Computed values

Q: What does DFT (r2SCAN) give for an In atom (bonded to 6 O; 3.62 Å from the defect) at an O vacancy (charge 0; the missing O was bonded to 1 In and 2 Ga; nearest metals In at 1.6 Å, Ga at 1.7 Å, Ga at 2.2 Å, Zn at 3.4 Å and Zn at 3.5 Å) in amorphous 2:1:1 indium-gallium-zinc oxide (remark: such values missed their lab check, which had only other elements; a learned potential made the glass)?
A: The quadrupole coupling C_Q of ¹¹⁵In is -123 MHz and the field-gradient asymmetry η is 0.78.

Task: estimate the DFT (PBEsol) result for the band of the As-H stretch of AsH2 bonded to Si (the higher in wavenumber of 2 such; one mode per cell) at the reacting site after the step AsH3(g) → AsH2* + H* (at the two atoms of one dimer (bare Si and bare Sn)) on silicon (001) (clean, 2x1 reconstruction) (2.4 nm² surface cell) (remark: not checked against measurements; the product may have lower forms; rough, from few k-points).
Answer: infrared intensity (per cell, summed over both in-plane directions) 47 km/mol

Q: What does LAK on r2SCAN geometries give for an O atom (bonded to 1 In and 3 Zn; 3.09 Å from the defect) at an O vacancy (charge 0; the missing O was bonded to 4 Zn; nearest metals Zn at 1.6 Å, Zn at 1.8 Å, Zn at 1.9 Å, Zn at 2.1 Å and Zn at 3.5 Å) in amorphous indium-zinc oxide (1:3 In:Zn) (remark: such values missed their lab check; a learned potential made the glass)?
A: The quadrupole coupling C_Q of ¹⁷O is 2.14 MHz.

Task: estimate the LAK with a full core hole on r2SCAN geometries result for an O atom (neighbours Ga at 1.90 Å (which has 4 O), Ga at 1.91 Å (4 O), Zn at 1.95 Å (4 O), Zn at 2.27 Å (4 O); 1.59 Å from the defect) at an O vacancy (charge +2; the missing O was bonded to 1 In, 1 Ga and 2 Zn; nearest metals Zn at 2.1 Å, Zn at 2.3 Å, Ga at 2.3 Å, In at 2.6 Å and Ga at 2.9 Å) in amorphous 1:1:4 indium-gallium-zinc oxide (1 eV broadening applied, energy calibrant: measured ZnO peak) (remark: such values missed their lab check; a learned potential made the glass).
Answer: onset of the O K-edge absorption (where the cross-section reaches 0.25 Mb) 532.86 eV, centroid of the O K-edge absorption (over 528 to 548 eV) 538.61 eV, peak energy of the O K-edge absorption (1st of 3 peaks) 536.0 eV, peak energy of the O K-edge absorption (2nd of 3 peaks) 538.1 eV and peak energy of the O K-edge absorption (3rd of 3 peaks) 545.0 eV